α-Bi2O3(010) surface; r2SCAN+rVV10; surface formation energy: 0.48 J/m^2
Sr2Cu3 [Cmcm]; r2SCAN; average energy of a set of vacancies: 0.94 eV
Ca2GeO4 [Pbam]; HSE06; computed lowest direct bandgap: 4.75 eV; computed band gap including spin-orbit coupling: 4.62 eV; crystallographic density Dx: 4.37 g/cm3; E_hull (compound itself excluded from the hull): 159 meV atom⁻¹; vs measured: Ca2GeO4 (γ, olivine type, Pnma): density = 3.53 g/cm³
Ca2BeN2 [P2_1/c]; r2SCAN; volume per atom: 14.2 A^3/atom
Zr10Ga3Sb3(0001) surface [P-62m]; the study of adsorption in HSE06+D4 (starting from r2SCAN's structures) (remark: on one of two sides that nearly tie); H adsorption energy (HSE06+D4): -1.82 eV
Hf2GeO6 [C2/m]; r2SCAN+U; compression modulus: 224 GPa
YRhIn2 [Cmcm]; r2SCAN; G-modulus: 31 GPa; Young's modulus E: 85 GPa
FeCo4Ni4 [I4/mmm]; r2SCAN; Wulff-averaged surface energy: 2.34 J/m^2; area fraction of the dominant facet family in the Wulff shape: 57 %; flatness of the crystal's equilibrium form: 1; elongation of the Wulff shape: 1.019; equilibrium morphology sphericity: 0.94; energy of formation for a particle 5 nanometres in size: 0.184 eV atom⁻¹
ZrSnO4 [P2/c]; DD-RSH-CAM with spin-orbit coupling; computed band gap: 6.51 eV
Mg2Rh3P3 [Immm]; r2SCAN; crystallographic density Dx: 6.04 g/cm3; E_hull (compound itself excluded from the hull): 119 meV atom⁻¹; cohesive energy of the solid: 4.45 eV atom⁻¹; electronic DOS g(EF): 0.26 per eV per atom
CsCl-type RuSi [Pm-3m]; r2SCAN+rVV10; volume per atom: 12.3 A^3/atom
In2BiAs(102) surface [I-42d]; r2SCAN (remark: on (102), next to As and In); activation barrier Ea for dissociative adsorption of H2(g) calculated with the r2SCAN functional: 1.148 eV; final-state energy for H2 dissociation onto adjacent sites (r2SCAN): 0.16 eV; transition-state energy ETS for dissociative adsorption of H2 (r²SCAN): 1.15 eV
Ba8Rh7SbF40 [P-1]; r2SCAN; compression modulus: 54 GPa
full-Heusler Ru2TiGe; r2SCAN; enthalpy of formation: -0.76 eV atom⁻¹
Sc7As2Te2 [Imm2]; r2SCAN; compression modulus: 79 GPa
Bi3W2SbO12(110) surface [P1]; r2SCAN+rVV10 (remark: a learned potential puts a cut that couldn't be used 0.09 J/m² lower); electron affinity at the semilocal level: 4.24 eV; depth of the valence band maximum below the vacuum level in semilocal DFT: 6.17 eV
La2MgTiO6 [P21/c], gap: HSE06, wavelength: 589, thickness: 500; r2SCAN+U with independent particles and HSE06's gap, at long wavelengths; zero-frequency IPA refractive index n(0): 2.11; zero-frequency birefringence at the independent-particle level: 0.027
Ta6C3N [R3], (10-17) surface; r2SCAN; surface formation energy: 3.10 J/m^2
Sr8Mn3N8(11-1) surface [C2/m]; r2SCAN; work function φ: 2.12 eV
Zr2AlC MAX phase [P63/mmc], compare: mixture; LDA against the same mixture relaxed again; formation energy with respect to competing phases (LDA): 26 meV atom⁻¹
SrGa2Sb2O7 [R32]; r2SCAN+rVV10; volume per atom: 16.6 A^3/atom
ordered Sc0.125Al0.875N [Cm]; r2SCAN; G-modulus: 109 GPa; Young's modulus E: 276 GPa
Pt4Zn3Al [I4/mmm]; r2SCAN+rVV10; net magnetic moment μ: 0.00 μB per atom
CaGe4O9 [C2]; r2SCAN; volume per atom: 12.1 A^3/atom
V5SiC2 [I4/mcm]; r2SCAN; enthalpy of formation: -0.61 eV atom⁻¹
RbBiCl4 [P2/c]; HSE06; computed lowest direct bandgap: 4.83 eV
Ce3Mn4Pb4 [Immm]; r2SCAN; volume per atom: 25.4 A^3/atom
Mg2Ni3P [R-3m], (02-21) surface, no spin; r2SCAN; work function φ: 4.29 eV
Lu8Bi7TeO32 [C2]; r2SCANh; net magnetic moment μ: 0.00 μB per atom
rock-salt MnO; r2SCAN; computed band gap: 1.70 eV; vs measured: band gap = 3.7 eV
TiNb4C4 [C2/m], (101) surface; r2SCAN; work function φ: 3.90 eV
ScPt2Si [Cmcm]; r2SCAN; γ (most stable face and termination): 1.59 J/m^2; electron work function for the energetically most favorable surface orientation and termination: 4.38 eV